Simulation summary

We ran r2SCAN+rVV10 on a 5-atom Pd cluster on hydroxylated α-Al$_{2}$O$_{3}$(0001), with 15.3 bridging OH per nm² (minimum-energy piled-up or vertical arrangement) and found that its shortest Pd-Pd distance within the cluster is 2.53 Å, its shortest distance to a surface H atom is 2.01 Å, its net Bader charge on the cluster is 0.01 e, its net Hirshfeld spin moment on the cluster is 1.9 μB and its adhesion energy against the free cluster frozen in this shape (positive if bound) is 2.58 eV.
When a 4-atom Pd cluster on graphene (lowest heaped or upright form) is calculated with r2SCAN+rVV10, the shortest Pd-Pd distance within the cluster is 2.56 Å, the shortest distance to a surface C atom is 2.29 Å, the net Bader charge on the cluster is 0.25 e, the net Hirshfeld spin moment on the cluster is 1.8 μB and the adhesion energy against the free cluster frozen in this shape (positive if bound) is 1.72 eV.